First-principles data

the tetragonal tungsten disilicide(110) surface (20.4 Å slab) was studied in DFT-PBE, where its density of states N(E) averaged over approximately E_F ± 0.2 eV equals 0.330 states/eV per atom.

Within DFT (LDA), a (100) film of ThPd2Si2 (about 10 Å thick, with Fe for the outermost Pd) (remark: doubtful) is found to have a density of states N(E) averaged over approximately E_F ± 0.2 eV of 0.789 states/eV per atom.